DFT results

At the DFT (PBEsol) level, PbFe2S4 (lead iron sulfide) (I4/m) shows a softest optical mode frequency at q = 0 (negative if unstable) of -48.84 cm^-1.
At the hybrid DFT (HSE06) level, AlAs3In3P (R3m) (uniaxial [1-100] strain of -1.5%) shows a softest optical mode frequency at q = 0 (negative if unstable) of 39.43 cm^-1.
At the DFT (PBEsol) level, Al3As2B2P3 (R3m) (+0.75% (0001) biaxial strain) shows a softest optical mode frequency at q = 0 (negative if unstable) of 62.14 cm^-1.
At the MACE-MPA-0 (machine-learned potential) level, Br5Ca2ClInTl (P1) shows a softest optical mode frequency at q = 0 (negative if unstable) of 31.13 cm^-1.
At the hybrid DFT (HSE06) level, Mg2ScNi3 intermetallic (P4/mmm) shows a softest optical mode frequency at q = 0 (negative if unstable) of 115.6 cm^-1.
According to DFT (PBEsol), Na2NiSnTe4 (sodium nickel tin telluride) (I-4) has a softest optical mode frequency at q = 0 (negative if unstable) of -42.01 cm^-1.
According to DFT (PBEsol), AlInLa2Mg4O2 (I4/mmm) has a softest optical mode frequency at q = 0 (negative if unstable) of -57.79 cm^-1.
According to DFT (r2SCAN), CdHfN2 (cadmium hafnium nitride) (R-3m) (+0.8% (0001) biaxial strain) has a softest optical mode frequency at q = 0 (negative if unstable) of 65.47 cm^-1, a relative permittivity εr (electronic contribution, averaged over directions) of 8.514, a direction-averaged n(0) of 2.918 and an optical anisotropy Δn (ne − no) of -0.207.